Simulation summary

At the r2SCAN on HSE06 geometries level, the (V_{O}–F_{O}) defect complex in monoclinic HfO2 [P21/c, No. 14] (charge -2, spin 1/2, on the O site with 4 Hf at a mean 2.20 Å and the O site with 3 Hf at a mean 2.08 Å, about C1 symmetry, nucleus: Hf with 6 O at 2.06 to 2.27 Å, 3.3 Å from the atom with the most spin) (remark: hardly checked against measurements for such a metal; the orbital term is left out, and may be large; the isotropic part lacks core polarization) shows an A_iso(¹⁷⁷Hf) of -25.4 MHz and an axial part (A∥ − A_iso)/2 of the ¹⁷⁷Hf hyperfine tensor of -2.65 MHz.